DFT results

substitutional H on a top-layer site of the ferromagnetic Ni(111) surface (H at the side of the vacancy, vacancy formation included) was studied in rev-vdW-DF2 (remark: metastable, as the impurity lies lower away from the site), where its height of H relative to the top atomic plane of the clean surface equals 0.99 Å, its off-site displacement of H equals 2.04 Å, its distance between H and the closest Ni atom equals 1.62 Å, its Bader charge on H equals -0.20 e, its change in slab magnetic moment equals -0.9 Bohr magnetons and its max. host atom displacement equals 0.04 Å.